Simulation summary

crystal, symmetry, case, method, result
SrCu2SiSe2Te2, C2, on the lattice of BaCu2SiSe2Te2, r2SCAN, lowest zone-center optical phonon frequency (negative if imaginary) 42.91 cm^-1
CsIF6 (cesium hexafluoroiodate(V)), "R-3m, #166", -, PBEsol, lowest zone-center optical phonon frequency (negative if imaginary) -48.37 cm^-1; mean electronic dielectric constant ε∞ 2.221; long-wavelength index of refraction (isotropic average) 1.490; optical anisotropy Δn (ne − no) 0.007
NaBaAgSnS4, "I-4, #82", -, r2SCAN, lowest zone-center optical phonon frequency (negative if imaginary) 33.19 cm^-1; mean electronic dielectric constant ε∞ 5.074; long-wavelength index of refraction (isotropic average) 2.252; optical anisotropy Δn (ne − no) -0.095
In3GaN4, P-4m2, -, PBEsol, lowest zone-center optical phonon frequency (negative if imaginary) 91.12 cm^-1
Cs2PbCl6 (cesium hexachloroplumbate(IV)), "P-3m1, #164", -, HISS+SOC, lowest zone-center optical phonon frequency (negative if imaginary) 36.43 cm^-1
Sc2InGaO6, "P-3m1, #164", external pressure of 6 GPa, r2SCAN, lowest zone-center optical phonon frequency (negative if imaginary) 72.73 cm^-1
ordered Sn0.25Si0.75, "R-3m, #166", "(0001) biaxial strain, ε = +3%", r2SCAN, lowest zone-center optical phonon frequency (negative if imaginary) 52.81 cm^-1
MnNiCu2, "I4/mmm, #139", in the MnPtCu2 lattice, PBEsol, lowest zone-center optical phonon frequency (negative if imaginary) 148.1 cm^-1
AlB2N3, Imm2, -, PBEsol, lowest zone-center optical phonon frequency (negative if imaginary) 349.9 cm^-1; isotropic average of the lattice thermal conductivity tensor at 300 K 151.8 W m⁻¹ K⁻¹; directionally averaged lattice thermal conductivity at 300 K without isotope scattering 161.0 W m⁻¹ K⁻¹
KSrMgIn, "F-43m, #216", -, PBEsol, lowest zone-center optical phonon frequency (negative if imaginary) 53.30 cm^-1
La4Se3SCl4, "Pm, #6", "biaxially strained by +2.4% in the (001) plane, cell otherwise fixed", r2SCAN, lowest zone-center optical phonon frequency (negative if imaginary) 42.83 cm^-1; mean electronic dielectric constant ε∞ 5.982; long-wavelength index of refraction (isotropic average) 2.446
Zr4N2TeSe, P-6m2, -, PBEsol, lowest zone-center optical phonon frequency (negative if imaginary) 91.96 cm^-1; ab-plane electron-phonon resistivity at 300 K 23.79 micro-ohm cm; c-axis electron-phonon resistivity at 300 K 34.82 micro-ohm cm; total EPC strength λ 0.486; electron mean free path λ (300 K) 5.761 nm
ScInS2, "P63/mmc, #194", "(0001) biaxial strain, ε = -1.5%", HSE06, lowest zone-center optical phonon frequency (negative if imaginary) 31.29 cm^-1
Heusler MnIr2Al, "Fm-3m, #225", -, PBEsol, lowest zone-center optical phonon frequency (negative if imaginary) 152.8 cm^-1
AlVO4 (aluminum vanadate), "C2/m, #12", -, SevenNet-l3i5 (machine-learned potential), lowest zone-center optical phonon frequency (negative if imaginary) 97.62 cm^-1
CrC, Fm-3m, +1.6% biaxial strain in the (110) plane, PBEsol, lowest zone-center optical phonon frequency (negative if imaginary) 440.1 cm^-1
CaZrN2, "R-3m, #166", external pressure of 12 GPa, r2SCAN, lowest zone-center optical phonon frequency (negative if imaginary) 169.9 cm^-1
ZrTiPt2Si2, P-4m2, "-4.5% biaxial strain in the (001) plane, other dimensions held", PBEsol, lowest zone-center optical phonon frequency (negative if imaginary) 114.2 cm^-1
SrCu2Te2, "I4/mmm, #139", uniaxial strain ∥ [100]: +1.2%, PBEsol, lowest zone-center optical phonon frequency (negative if imaginary) 29.62 cm^-1
γ-molybdenum monocarbide, -, "(0001) biaxial strain, ε = -1%", r2SCAN, lowest zone-center optical phonon frequency (negative if imaginary) 519.5 cm^-1
Hg3ZnSe2Te2, "Amm2, #38", -, PBEsol, lowest zone-center optical phonon frequency (negative if imaginary) 15.89 cm^-1
Sr3CaN2Cl2, "R-3m, #166", -, PBEsol, lowest zone-center optical phonon frequency (negative if imaginary) 75.40 cm^-1; mean electronic dielectric constant ε∞ 5.057; long-wavelength index of refraction (isotropic average) 2.249
L12 Ni3Ge, "Pm-3m, #221", uniaxial strain ∥ [111]: -0.8%, PET-OMat-S (machine-learned potential), lowest zone-center optical phonon frequency (negative if imaginary) 164.9 cm^-1
Ta2Li, P21/m, -, PBEsol, lowest zone-center optical phonon frequency (negative if imaginary) 43.74 cm^-1
PbZnBr2I2, "C2/m, #12", -, r2SCAN+D3(BJ), lowest zone-center optical phonon frequency (negative if imaginary) 40.62 cm^-1
Zn3CdS4, Amm2, -, HSE06, lowest zone-center optical phonon frequency (negative if imaginary) 31.77 cm^-1
ordered SnS0.25Se0.75, "R-3m, #166", uniaxial strain ∥ [1-100]: -2.4%, r2SCAN, lowest zone-center optical phonon frequency (negative if imaginary) -59.53 cm^-1
Al5PSb4, I-4, -, PBEsol, lowest zone-center optical phonon frequency (negative if imaginary) 80.05 cm^-1; mean electronic dielectric constant ε∞ 11.41; isotropic average of the lattice thermal conductivity tensor at 300 K 23.74 W m⁻¹ K⁻¹; lattice contribution to the thermal conductivity normal to the c axis at 300 K 23.64 W m⁻¹ K⁻¹; κL along the c axis at 300 K 23.95 W m⁻¹ K⁻¹; directionally averaged lattice thermal conductivity at 300 K without isotope scattering 24.07 W m⁻¹ K⁻¹
SbTe5, "P2/m, #10", -, PET-OMAD-S (machine-learned potential), lowest zone-center optical phonon frequency (negative if imaginary) 35.65 cm^-1
Zr8LiPdAg2, "I4/mmm, #139", shear strain of +1.5% between the [100] and [001] directions, r2SCAN, lowest zone-center optical phonon frequency (negative if imaginary) 31.65 cm^-1
ScAgSSe, "Cm, #8", "(010) biaxial strain, ε = -2%", MACE-MPA-0 (machine-learned potential), lowest zone-center optical phonon frequency (negative if imaginary) 59.15 cm^-1
Sr2SnBi2, Cmc21, -, r2SCAN, lowest zone-center optical phonon frequency (negative if imaginary) 28.17 cm^-1